Within r2SCAN, ZnSiTeO6 [P312] is found to have a magnetic moment per atom of 0.00 μB per atom.
Sc3TlB5 [P-3m1, #164] was studied in r2SCAN, where its magnetic moment per atom equals 0.05 μB per atom.
Hf3ZnC2Bi [C2/m, #12] was studied in r2SCAN, where its magnetic moment per atom equals 0.00 μB per atom.
Within r2SCAN, FeSi22O44(PO4) [P1, #1] (remark: the magnetic order is undecided) is found to have a magnetic moment per atom of 0.07 μB per atom.
WSbAsSe2 [P312, #149] was studied in optB88-vdW, where its magnetic moment per atom equals 0.00 μB per atom.
Within r2SCAN, Sm2O2(CO3) [Pbcn, #60] (remark: 4f moments left out) is found to have a magnetic moment per atom of 0.00 μB per atom.
K2Zn3Se4 [Ibam] was studied in HSE06, where its magnetic moment per atom equals 0.00 μB per atom.
Within HSE06, DyCuO2 [R-3m] (remark: 4f moments left out) is found to have a magnetic moment per atom of 0.00 μB per atom.
zinc-blende MnTe was studied in r²SCAN+rVV10, where its magnetic moment per atom equals 0.00 μB per atom.
NbSe3Br [P-1, #2] was studied in r²SCAN+rVV10, where its magnetic moment per atom equals 0.00 μB per atom.
Within r2SCAN, KLiTh2O5 [I4/mcm, #140] is found to have a magnetic moment per atom of 0.00 μB per atom.
BaTe [Cmcm, #63] was studied in HSE06+D3, where its magnetic moment per atom equals 0.00 μB per atom.
CaIrGe2 [Cmcm] was studied in rev-vdW-DF2, where its magnetic moment per atom equals 0.00 μB per atom.
Within r2SCAN, Er4WN4 [P4/nmm, #129] (remark: 4f moments left out) is found to have a magnetic moment per atom of 0.00 μB per atom.
MgPt2O4(OH)F [P63/m, #176] was studied in r2SCAN, where its magnetic moment per atom equals 0.00 μB per atom.
La3Si4 [Immm, #71] was studied in r2SCAN, where its magnetic moment per atom equals 0.09 μB per atom.